Simulation summary

1. reaction of YCl3 with Si2H6 to form Y(SiH3)Cl2 and SiH3Cl in the gas phase: ωB97X-D3(BJ) first reactant's reacting Y–Cl bond length 2.43 Å, MBO(Y–Cl) for the reacting bond in the first reactant 1.02, first reactant's Hirshfeld charge on yttrium 0.87 e, length of the reacting Si–Si bond in the second reactant 2.33 Å, Mayer bond order of the reacting Si–Si bond in the second reactant 0.95, Hirshfeld charge q(Si) at the reaction centre of the second reactant 0.2 e
2. gaseous YCl2⁻, singlet, anion of: yttrium dichloride: ωB97X-D3(BJ) Y(center)–Cl(ligand) distance 2.505 Å, Cl–Y–Cl angle 178 degrees
3. YCl3 + SiH2 → Y(SiH2Cl)Cl2 (insertion, gas phase): ωB97X-D3(BJ) first reactant's reacting Y–Cl bond length 2.43 Å, MBO(Y–Cl) for the reacting bond in the first reactant 1.02, first reactant's Hirshfeld charge on yttrium 0.87 e
4. gaseous YCl2(OiPr)⁺, doublet, cation of: dichloro(isopropoxo)yttrium: ωB97X-D3(BJ) Y(center)–Cl(ligand) distance 2.378 Å, Y–O interatomic distance 2.213 Å, Cl–Y–Cl angle 117 degrees, θ_min(Cl–Y–O) 99 degrees, maximum Cl-Y-O angle 105 degrees